[optB88-vdW//rev-vdW-DF2] the reaction CHCHCCO* → CHCHC* + CO* on Rh(100) (remark: not checked against measurements): ΔrE for separately adsorbed species = -0.52 eV